AgSbS2 (space group P2/c), (100) surface, 9.8 Å film / HSE12 / VBM depth below vacuum: 5.87 eV
trigonal Cu₂Al₃ (space group P-3m1, No. 164) / PBEsol / DOS near EF (about ±0.4 eV): 0.270 states/eV per atom
CrZrTaC3 (space group Imm2), (010) surface, 8.9 Å film / PBEsol / E_vac − EF: 3.92 eV
Ca3Pd2In3Ge (space group P31m), neutral In vacancy, 27-atom cell / HSE06 / DOS near EF (about ±0.4 eV): 0.350 states/eV per atom